{"formula": "BaCaTi2O6", "sg": "#123", "case": "under biaxial strain of +1.5% in the (001) plane", "xc": "rigid-ion Morse (force field)", "remark": "without LO-TO splitting", "top zone-centre optical mode [cm^-1]": 772}
{"formula": "B2 MgLa", "sg": "Pm-3m", "case": "-2% biaxial strain in the (001) plane", "xc": "GGA-PBE", "remark": "without LO-TO splitting", "top zone-centre optical mode [cm^-1]": 198}